Computed values

At the PW91 level, zinc blende gallium monophosphide (remark: doubtful) shows an effective mass of electrons of 0.10 m_0. In experiments on it, the electron mass is 0.35 m_e (298 K).
According to PBEsol, GeSi5N8 (Pm, No. 6) (biaxially strained by +1.5% in the (001) plane) has an effective mass of electrons of 0.48 m_0.
At the AM05 level, NbLaBa2O6 (C2/m, No. 12) shows an effective mass of electrons of 0.75 m_0.
According to PBE, GaLiSSe (I212121, No. 24) has an effective mass of electrons of 0.29 m_0.
According to PBE, Mg3ZnO4 (Pm-3m) (-4.5% uniaxial strain along [111]) has an effective mass of electrons of 0.28 m_0.
At the vdW-DF-cx level, SnZrS2Se2 (P-3m1, No. 164) shows an effective mass of electrons of 0.44 m_0.
At the BLYP level, PbMgSSe (R3m) shows an effective mass of electrons of 0.40 m_0.
According to PBEsol, W3MoO12 (P4mm) (at 12 GPa) (remark: doubtful) has an effective mass of electrons of 0.22 m_0.
According to LDA, defect chalcopyrite mercury selenogallate (I-4, No. 82) (+1.5% uniaxial strain parallel to [001]) has an effective mass of electrons of 0.09 m_0.
At the revTPSS level, niobia (Pbam, No. 55) (+0.5% uniaxial strain parallel to [010]) shows an effective mass of electrons of 1.02 m_0. Experimentally, Nb2O5 (α) has an electron mass of 4 m_e (oxygen-deficient, n-type, Seebeck effect).
At the PBE+D3(BJ) level, MoW3Se4Te3S (Pm, No. 6) ([100]–[010] shear strain: +1.12%) (remark: doubtful) shows an effective mass of electrons of 0.46 m_0.
At the r2SCAN level, tantalum(V) oxide (Pmmn, No. 59) (in the V2O5 lattice) (remark: doubtful) shows an effective mass of electrons of 1.08 m_0.